First-principles data

r²SCAN gives O vacancy with added N near the amorphous HfO2/amorphous In2O3 interface (z = 1.0 Å into amorphous HfO2, with z = 0 at interface 1) (remark: one site in one model; the defect moves or rebonds away from this site; includes a wider rearrangement of the stack; the same calculation in HSE06 missed its lab check) a trap energy E_T − E_V for the +5/+4 transition, with respect to the a-In2O3 valence band of 0.55 eV and a trap energy E_T − E_V for the +4/+2 transition, with respect to the a-In2O3 valence band of 1.01 eV.